crystal & symmetry & theory & formation energy from the elements [eV/atom] \\
\hline
Co2NiCu3 & P-3m1, trigonal & MACE-MPA-0 (machine-learned potential) & 0.05 \\